* Sc2PdAuGa4 in Amm2: DFT-r2SCAN electronic DOS in a window of about ±0.2 eV centered on the Fermi energy 0.246 states/eV per atom
* Zr3IrPdIn3 in P-6: DFT-PBEsol electronic DOS in a window of about ±0.2 eV centered on the Fermi energy 0.446 states/eV per atom
* CrCo2PdN in P4/mmm, uniaxial strain ∥ [001]: +2.4%: LAK electronic DOS in a window of about ±0.2 eV centered on the Fermi energy 0.483 states/eV per atom, spin polarization near EF 15.47 %, maximum spin magnetic moment on a single atom 3.258 μB, total energy per atom referenced to zero strain 3.185 meV per atom, uniaxial tensile stress (negative in compression) 4.017 GPa
* Co5Pd3 in R3m, spins ferromagnetic: DFT (LDA) electronic DOS in a window of about ±0.2 eV centered on the Fermi energy 1.145 states/eV per atom, spin polarization near EF -68.29 %, maximum spin magnetic moment on a single atom 1.938 μB